{"formula": "baddeleyite-type hafnia", "case": "(C_O + Sc_Hf) complex, charge +2, spin 1/2, on the O site with 3 Hf at a mean 2.08 Å, about C1 symmetry, nucleus: O with 1 C at 1.37 Å, 1 Hf at 2.17 Å and 1 Sc at 2.24 Å, 1.37 Å from the atom with the most spin", "xc": "r2SCAN on HSE06 geometries", "remark": "in a test radical the isotropic part was over 25% off the all-electron value", "¹⁷O hyperfine coupling (A_xx + A_yy + A_zz)/3 [MHz]": -23.4, "¹⁷O dipolar hyperfine coupling T (A∥ = a_iso + 2T) [MHz]": -20.6}
{"formula": "tetragonal STO", "sg": "I4/mcm, No. 140", "case": "Co_Ti, charge 0, spin 1/2, about C1 symmetry, nucleus: O with 1 Co at 1.83 Å, 1 Ti at 2.13 Å and 4 Sr at 2.63 to 2.79 Å, 1.83 Å from the atom with the most spin", "xc": "HSE06", "remark": "some of the distortion may be the host's own", "¹⁷O hyperfine coupling (A_xx + A_yy + A_zz)/3 [MHz]": -5.97, "¹⁷O dipolar hyperfine coupling T (A∥ = a_iso + 2T) [MHz]": -14.9, "¹⁷O quadrupolar coupling constant C_Q [MHz]": -8.02, "η": 0.30, "atomic spin population (Voronoi partitioning) [electrons]": 0.027, "atomic s spin population ρ_s (PAW sphere) [electrons]": 0.001}
{"formula": "beta-Ga2O3", "sg": "C2/m", "case": "Al on Ga's site next to Fe on Ga's site, charge +1, spin 2, on the Ga site with 6 O at a mean 2.00 Å and the Ga site with 6 O at a mean 2.00 Å, about C1 symmetry, nucleus: O with 1 Fe at 1.86 Å and 2 Ga at 1.88 to 1.89 Å, 1.86 Å from the atom with the most spin", "xc": "HSE06", "remark": "the ground state is unsure", "¹⁷O hyperfine coupling (A_xx + A_yy + A_zz)/3 [MHz]": -6.39, "¹⁷O dipolar hyperfine coupling T (A∥ = a_iso + 2T) [MHz]": -2.94, "¹⁷O quadrupolar coupling constant C_Q [MHz]": 6.79, "η": 0.58, "atomic spin population (Voronoi partitioning) [electrons]": 0.044, "atomic s spin population ρ_s (PAW sphere) [electrons]": 0.003}
{"formula": "baddeleyite (zirconium dioxide)", "case": "(Ge_Zr + F_i) complex, charge 0, spin 1/2, about C1 symmetry, nucleus: O with 1 O at 2.07 Å and 3 Zr at 2.21 to 2.25 Å, part of the defect and with the most spin", "xc": "r2SCAN on HSE06 geometries", "remark": "a lower, rearranged state exists; in a test radical the isotropic part was over 25% off the all-electron value", "¹⁷O hyperfine coupling (A_xx + A_yy + A_zz)/3 [MHz]": -87.8, "¹⁷O dipolar hyperfine coupling T (A∥ = a_iso + 2T) [MHz]": -93.6}
{"formula": "rutile TiO2", "sg": "P42/mnm", "case": "Mo on Ti's site, charge 0, spin 1, about C2h symmetry, nucleus: O with 3 Ti at 1.94 to 1.97 Å, 5.44 Å from the atom with the most spin, mean of 2 alike", "xc": "PBEsol on HSE06 geometries", "¹⁷O hyperfine coupling (A_xx + A_yy + A_zz)/3 [MHz]": -1.10, "¹⁷O dipolar hyperfine coupling T (A∥ = a_iso + 2T) [MHz]": 0.04, "¹⁷O quadrupolar coupling constant C_Q [MHz]": 0.97, "atomic spin population (Voronoi partitioning) [electrons]": 0.000}
{"formula": "alpha-Al2O3", "sg": "R-3c", "case": "Hf on Al's site next to Zr on Al's site, charge +1, spin 1/2, about C3 symmetry, nucleus: O with 3 Al at 1.85 to 2.01 Å and 1 Hf at 2.00 Å, 4.04 Å from the atom with the most spin, mean of 3 alike", "xc": "HSE06", "¹⁷O hyperfine coupling (A_xx + A_yy + A_zz)/3 [MHz]": -0.96, "¹⁷O dipolar hyperfine coupling T (A∥ = a_iso + 2T) [MHz]": -1.58, "atomic spin population (Voronoi partitioning) [electrons]": 0.013, "l = 1 component of the spin population in the atom's PAW sphere [electrons]": 0.004}
{"formula": "hexagonal germania", "case": "Y_Ge, charge +1, spin 1, about C1 symmetry, nucleus: O with 1 Ge at 1.70 Å and 1 Y at 2.01 Å, 3.03 Å from the atom with the most spin", "xc": "PBEsol on HSE06 geometries", "remark": "a lower, rearranged state exists; the ground state is unsure", "¹⁷O hyperfine coupling (A_xx + A_yy + A_zz)/3 [MHz]": -2.01, "¹⁷O dipolar hyperfine coupling T (A∥ = a_iso + 2T) [MHz]": -5.85, "¹⁷O quadrupolar coupling constant C_Q [MHz]": -4.67, "atomic spin population (Voronoi partitioning) [electrons]": 0.077}
{"formula": "hexagonal La2O3", "sg": "P-3m1", "case": "Al on La's site next to Sr on La's site, charge 0, spin 1/2, about C1 symmetry, nucleus: O with 5 La at 2.63 to 2.79 Å and 3 O at 2.74 to 2.98 Å, with the most spin", "xc": "DD-PBE0 on HSE06 geometries", "remark": "a lower, rearranged state exists", "¹⁷O hyperfine coupling (A_xx + A_yy + A_zz)/3 [MHz]": -44.2, "¹⁷O dipolar hyperfine coupling T (A∥ = a_iso + 2T) [MHz]": -119, "¹⁷O quadrupolar coupling constant C_Q [MHz]": -14.6, "atomic spin population (Voronoi partitioning) [electrons]": 0.820}
{"formula": "magnesium oxide", "case": "(F_O + F_O) complex, charge +1, spin 1/2, about D2h symmetry, nucleus: O with 6 Mg at 2.09 to 2.12 Å, 3.64 Å from the atom with the most spin, mean of 8 alike", "xc": "r2SCAN on HSE06 geometries", "remark": "this charge is never the stable one; in a test radical the isotropic part was over 25% off the all-electron value", "¹⁷O hyperfine coupling (A_xx + A_yy + A_zz)/3 [MHz]": -15.2, "¹⁷O dipolar hyperfine coupling T (A∥ = a_iso + 2T) [MHz]": -0.30}
{"formula": "cubic yttria", "case": "(Si_Y + V_O) complex, charge 0, spin 1/2, on the Y site with 6 O at a mean 2.28 Å, about C1 symmetry, nucleus: O with 4 Y at 2.24 to 2.31 Å, 3.48 Å from the atom with the most spin", "xc": "HSE06", "remark": "this charge is never the stable one", "¹⁷O hyperfine coupling (A_xx + A_yy + A_zz)/3 [MHz]": -10.8, "¹⁷O dipolar hyperfine coupling T (A∥ = a_iso + 2T) [MHz]": -2.83, "¹⁷O quadrupolar coupling constant C_Q [MHz]": -0.75, "η": 0.37, "atomic spin population (Voronoi partitioning) [electrons]": 0.035, "atomic s spin population ρ_s (PAW sphere) [electrons]": 0.001}
{"formula": "ordered Hf0.5Zr0.5O2", "sg": "Pc, No. 7", "case": "(F_O + Y_Hf) complex, polar orthorhombic phase, Hf and Zr in alternate (001) planes, charge -1, spin 1/2, on the O site with 1 Hf and 2 Zr at a mean 2.11 Å, about C1 symmetry, nucleus: O with 2 Zr at 2.03 to 2.22 Å, 1 Hf at 2.11 Å and 1 Y at 3.00 Å, 2.22 Å from the atom with the most spin", "xc": "PBEsol on HSE06 geometries", "remark": "this charge is never the stable one", "¹⁷O hyperfine coupling (A_xx + A_yy + A_zz)/3 [MHz]": -2.97, "¹⁷O dipolar hyperfine coupling T (A∥ = a_iso + 2T) [MHz]": -3.52, "¹⁷O quadrupolar coupling constant C_Q [MHz]": 1.16, "atomic spin population (Voronoi partitioning) [electrons]": 0.052}
{"formula": "alpha-quartz silica", "sg": "P3_221, No. 154", "case": "(F_O + Hf_Si) complex, charge 0, spin 1/2, about C1 symmetry, nucleus: O with 1 Si at 1.60 Å and 1 Hf at 1.92 Å, 3.55 Å from the atom with the most spin", "xc": "PBEsol on HSE06 geometries", "remark": "this charge is never the stable one", "¹⁷O hyperfine coupling (A_xx + A_yy + A_zz)/3 [MHz]": -9.79, "¹⁷O dipolar hyperfine coupling T (A∥ = a_iso + 2T) [MHz]": -1.50, "¹⁷O quadrupolar coupling constant C_Q [MHz]": -2.89, "atomic spin population (Voronoi partitioning) [electrons]": 0.027}
{"formula": "tetragonal zirconium silicate", "sg": "I4_1/amd, No. 141", "case": "(F_O + N_O) complex, charge -1, spin 1/2, about Cs symmetry, nucleus: O with 1 Si at 1.62 Å and 2 Zr at 2.14 to 2.27 Å, 2.27 Å from the atom with the most spin", "xc": "DD-PBE0 on HSE06 geometries", "remark": "this charge is never the stable one", "¹⁷O hyperfine coupling (A_xx + A_yy + A_zz)/3 [MHz]": 1.41, "¹⁷O dipolar hyperfine coupling T (A∥ = a_iso + 2T) [MHz]": -0.76, "¹⁷O quadrupolar coupling constant C_Q [MHz]": -3.23, "atomic spin population (Voronoi partitioning) [electrons]": 0.010}
{"formula": "rutile tin dioxide", "sg": "P4_2/mnm, No. 136", "case": "(Nb_Sn + Zn_Sn) complex, charge +1, spin 1, about C1 symmetry, nucleus: O with 2 Sn at 2.20 to 2.21 Å and 1 Zn at 2.22 Å, 2.88 Å from the atom with the most spin", "xc": "DD-PBE0 on HSE06 geometries", "¹⁷O hyperfine coupling (A_xx + A_yy + A_zz)/3 [MHz]": -25.1, "¹⁷O dipolar hyperfine coupling T (A∥ = a_iso + 2T) [MHz]": -66.7, "¹⁷O quadrupolar coupling constant C_Q [MHz]": -13.7, "atomic spin population (Voronoi partitioning) [electrons]": 0.930}
{"formula": "tetragonal hafnium silicate", "sg": "I4_1/amd, No. 141", "case": "V_Si, charge +2, spin 2, about Cs symmetry, nucleus: O with 1 O at 1.32 Å and 1 Hf at 2.27 Å, 6.44 Å from the atom with the most spin", "xc": "PBEsol on HSE06 geometries", "remark": "a lower, rearranged state exists; the state is in doubt", "¹⁷O hyperfine coupling (A_xx + A_yy + A_zz)/3 [MHz]": -4.52, "¹⁷O dipolar hyperfine coupling T (A∥ = a_iso + 2T) [MHz]": -21.1, "atomic spin population (Voronoi partitioning) [electrons]": 0.545}
{"formula": "bixbyite indium(III) oxide", "case": "N_O, charge +2, spin 1/2, about C1 symmetry, nucleus: O with 1 N at 1.39 Å and 2 In at 2.21 to 2.48 Å, 1.39 Å from the atom with the most spin", "xc": "PBEsol on HSE06 geometries", "¹⁷O hyperfine coupling (A_xx + A_yy + A_zz)/3 [MHz]": -12.6, "¹⁷O dipolar hyperfine coupling T (A∥ = a_iso + 2T) [MHz]": -44.5, "¹⁷O quadrupolar coupling constant C_Q [MHz]": -10.1, "atomic spin population (Voronoi partitioning) [electrons]": 0.258}